Simulation summary

PBEsol predicts that InGa2N2As (space group No. 8) has an atomic volume of 15.9 A^3/atom.